DFT results

Formula	Symmetry	Functional	Computed max. energy gap near E_F [eV]	Computed gap between the highest occupied and lowest unoccupied levels [eV]
Pb3ZrTi2O9	P4mm	HSEsol	3.135	3.135